Q: What does rev-vdW-DF2 give for AlH2(acac)* on Pt(111) (acac: acetylacetonate)?
A: The shortest C–Pt bond length between adsorbate and surface is 2.07 Å, the d_max(C-C) within the adsorbate is 1.56 Å, the length of the longest Al-O bond within the adsorbed species is 1.95 Å, the length of the longest C-O bond within the adsorbed species is 1.34 Å and the length of the longest Al-H bond within the adsorbed species is 1.60 Å.